rVV10 predicts that Nb4Se5STe2 (P1, #1) has an average DOS within approximately ±0.4 eV of the Fermi level of 0.736 states/eV per atom.
r²SCAN+rVV10 gives PbZnAg2Te4 (I-42m, #121) (remark: doubtful: it includes the strain energy of another functional's geometry) a formation energy from the elements of -0.17 eV/atom.
PBEsol+DMFT predicts that CuTi2ZrN (P4/mmm, #123) has a maximum long-time d-shell magnetic moment in the paramagnetic phase of 0.229 μ_B, a max. instantaneous d moment of 1.601 μ_B and a QP mass enhancement of 1.254.
WC gives Ga2NAs (R3m, #160) an average volume per atom of 17.0 Å3/atom.
vdW-DF3-opt2 gives In5AlAs3Bi3 (P3m1, #156) an average volume per atom of 32.7 Å3/atom.
PBE0 predicts that Hg3Cd3SeTe5 (Pmm2, #25) has a theoretical Eg^dir of 1.145 eV.
HSE12 predicts that NiIrWV (Pmmm, #47) has an average DOS within approximately ±0.2 eV of the Fermi level of 0.335 states/eV per atom and an average band velocity magnitude at EF of 7.260 10⁵ m/s.
r²SCAN+rVV10 gives MoHfS4 (C2/c, #15) an average DOS within approximately ±0.4 eV of the Fermi level of 0.431 states/eV per atom.
HSE06 hybrid DFT gives MgP2O6 (C2/m) a theoretical bandgap energy of 7.17 eV.
HSE06 hybrid DFT predicts that In3Hg2Na3Te8 (P-4, #81) (at 1.5 GPa) has a theoretical Eg^dir of 1.361 eV.
mBJ gives MgBaTe2 (Cmcm, #63) a theoretical bandgap energy of 2.04 eV.
r2SCAN meta-GGA predicts that Sr2PN (Cm) has a theoretical bandgap energy of 0.00 eV.
PET-OMat-S (machine-learned potential) gives NiRhF6 (R-3) (-1.2% biaxial strain in the (0001) plane) a lowest ω_opt(Γ) (< 0 if imaginary) of 133.4 cm⁻¹.
DFT-LDA predicts that PbCaBa2Te4 (P2/m, #10) has an average volume per atom of 35.8 Å3/atom.
r2SCAN meta-GGA predicts that potassium dichloroiodate (P6_3/mmc, #194) has a static relative permittivity of 5.4.
DFT (PBEsol) gives GaW2C (R3m, #160) (-1.2% biaxial strain in the (0001) plane) (remark: without LO-TO splitting) a highest optical phonon frequency at Γ of 713 cm⁻¹.